Computed values

r2SCAN+rVV10 gives the (121) surface of TmCoO3 in Pnma (no spin) a surface energy of 2.2 J/m2. r2SCAN meta-GGA gives the (0001) surface of EuYSi4N7 in P63mc, No. 186 (remark: may be polar) a surface energy of 1.6 J/m2. r2SCAN meta-GGA predicts that the (111) surface of KTbTe4 in P4/nbm has a surface energy of 0.4 J/m2. r2SCAN+rVV10 predicts that the (010) surface of GdFeO3-type barium zirconium trisulfide (remark: may be polar) has a surface energy of 0.8 J/m2. r2SCAN meta-GGA predicts that the (0001) surface of Li2TiN2 in P-3m1 has a surface energy of 0.4 J/m2. r2SCAN meta-GGA gives the (101) surface of Rb4TeO5 in I4, No. 79 (remark: may be polar) a surface energy of 0.4 J/m2. r2SCAN meta-GGA gives the (111) surface of Nb6AlSn in Pm-3, No. 200 a surface energy of 2.0 J/m2. r2SCAN meta-GGA predicts that the (110) surface of Ho5BeS4 in I4/m, No. 87 has a surface energy of 0.9 J/m2. r2SCAN meta-GGA predicts that the (10-2) surface of Sr2ScF7 in P21/c, No. 14 has a surface energy of 0.6 J/m2. r2SCAN meta-GGA predicts that the (11-1) surface of YGa3N4 in Cm, No. 8 has a surface energy of 1.2 J/m2. r2SCAN meta-GGA predicts that the (110) surface of AgHgAsO4 in Cmcm has a surface energy of 0.8 J/m2. r2SCAN meta-GGA predicts that the (11-1) surface of Rb3BP2 in C2/c, No. 15 has a surface energy of 0.2 J/m2. r2SCAN meta-GGA gives the (111) surface of SrLaMgNbO6 in Pc a surface energy of 1.3 J/m2. r2SCAN meta-GGA predicts that the (10-1) surface of monoclinic UFeGe in P21/m, No. 11 has a surface energy of 1.5 J/m2. r2SCAN meta-GGA predicts that the (111) surface of SrCaLaBiO6 in Pc, No. 7 has a surface energy of 1.1 J/m2. r2SCAN meta-GGA predicts that the (110) surface of barium calcium tungsten oxide in I4/m, No. 87 has a surface energy of 1.1 J/m2. r2SCAN+rVV10 gives the (101) surface of AgCu2SbS4 in I-4 a surface energy of 0.5 J/m2. r2SCAN meta-GGA predicts that the (001) surface of Sc4GaS3 in I4/mmm, No. 139 has a surface energy of 0.8 J/m2. r2SCAN meta-GGA predicts that the (10-11) surface of BaPd3Au2 in P6/mmm, No. 191 has a surface energy of 1.2 J/m2. r2SCAN meta-GGA gives the (100) surface of Sc3Al5O12 in Ia-3d, No. 230 (remark: may be polar) a surface energy of 2.6 J/m2. r2SCAN meta-GGA predicts that the (112) surface of dipalladium silicide in I4/mmm, No. 139 has a surface energy of 1.3 J/m2. r2SCAN+rVV10 predicts that the (10-13) surface of ordered WSe0.5S1.5 in P3m1, No. 156 (remark: may be polar) has a surface energy of 1.4 J/m2. r2SCAN meta-GGA gives the (10-10) surface of LaHS in P63/mmc, No. 194 a surface energy of 0.8 J/m2. r2SCAN meta-GGA gives the (10-10) surface of hexagonal lanthanum trihydroxide a surface energy of 0.4 J/m2.